Calculated properties

Crystal, Space group, Case, Theory, Remark, Result
trigonal Ba3SrNb2O9, #164, "Ti-on-Nb substitution, 1 in 4", PBE, "doubtful: the moment doesn't fit the electron count, so bands are partly filled on this k-mesh", total spin magnetic moment of the cell 0.892 Bohr magnetons; maximum spin magnetic moment on a single atom 0.125 Bohr magnetons
rhombohedral TlPF6, #166, "Pb-on-Tl substitution, under -1% of biaxial strain in the (0001) plane (on the ordered crystal's own axes), 1 in 4", PBEsol, -, total spin magnetic moment of the cell 1 Bohr magnetons; maximum spin magnetic moment on a single atom 0.200 Bohr magnetons
Rb2PbCl6, Fm-3m, "neutral Rb vacancy, 36-atom cell", WC, doubtful, total spin magnetic moment of the cell 0.942 Bohr magnetons
willemite-II Si3N4, I-43d, "neutral N vacancy, 56-atom cell", PBEsol, -, total spin magnetic moment of the cell 1 Bohr magnetons; maximum spin magnetic moment on a single atom 0.045 Bohr magnetons
orthorhombic ordered LiTa0.5Nb0.5O3, #38, "W-on-Ta substitution, 1 in 4", PBE, -, total spin magnetic moment of the cell 0.999 Bohr magnetons
Ba2AlNbO6, P4/mmm, "neutral O vacancy (next to 2 Nb), 30-atom cell", PBEsol, "doubtful: the moment doesn't fit the electron count, so bands are partly filled on this k-mesh", total spin magnetic moment of the cell 1.251 Bohr magnetons; maximum spin magnetic moment on a single atom 0.220 Bohr magnetons
trigonal TiSnS3Se, #156, "Bi-on-Sn substitution, 1 in 4", PBE+rVV10L, "doubtful: the moment doesn't fit the electron count, so bands are partly filled on this k-mesh", total spin magnetic moment of the cell 0.556 Bohr magnetons; maximum spin magnetic moment on a single atom 0.061 Bohr magnetons
trigonal ordered CuIn0.5Ga0.5O2, #164, "Pb-on-Ga substitution, 1 in 4", LDA, doubtful, total spin magnetic moment of the cell 0.033 Bohr magnetons; maximum spin magnetic moment on a single atom 0.010 Bohr magnetons
rhombohedral ordered Cd0.25Zn0.75S0.25Se0.75, #160, "neutral Cd vacancy, 32-atom cell", LDA, "doubtful: the moment doesn't fit the electron count, so bands are partly filled on this k-mesh", total spin magnetic moment of the cell 0.824 Bohr magnetons; maximum spin magnetic moment on a single atom 0.056 Bohr magnetons
cotunnite-type SrH2, Pnma, "neutral Li interstitial, 24-atom cell", PBEsol, "doubtful: the moment doesn't fit the electron count, so bands are partly filled on this k-mesh", total spin magnetic moment of the cell 0.705 Bohr magnetons; maximum spin magnetic moment on a single atom 0.034 Bohr magnetons
scheelite-type NaReO4, -, "N-on-O substitution, 12.5% N", PBE+rVV10L, -, total spin magnetic moment of the cell 1 Bohr magnetons; maximum spin magnetic moment on a single atom 0.468 Bohr magnetons
trigonal ordered Ga0.75Al0.25P0.75Sb0.25, #156, "Mg-on-Ga substitution (site 1 of 3), 1 in 12", PBE, "doubtful: a missing or small moment may come from starting with too little spin, or none", total spin magnetic moment of the cell 0.000 Bohr magnetons; maximum spin magnetic moment on a single atom 0.000 Bohr magnetons
rhombohedral Li16Nb2N8O, #148, "neutral Li vacancy (next to 5 Li, 3 N and 1 O), 27-atom cell", PBE, -, total spin magnetic moment of the cell 0.998 Bohr magnetons; maximum spin magnetic moment on a single atom 0.123 Bohr magnetons
tetragonal ordered Sn0.0625Ge0.0625Si0.875, #115, "neutral Si vacancy (site 1 of 4), 32-atom cell", LAK, "doubtful: the moment doesn't fit the electron count, so bands are partly filled on this k-mesh", total spin magnetic moment of the cell 0.777 Bohr magnetons; maximum spin magnetic moment on a single atom 0.232 Bohr magnetons
Sc2F3Br3, -, "Te-on-Br substitution in a sheet, 1 in 12", WC, -, total spin magnetic moment of the cell 1 Bohr magnetons; maximum spin magnetic moment on a single atom 0.701 Bohr magnetons
rhombohedral Al2NP, #160, "neutral N interstitial, 28-atom cell", HSE06, doubtful, total spin magnetic moment of the cell 0.000 Bohr magnetons; maximum spin magnetic moment on a single atom 0.000 Bohr magnetons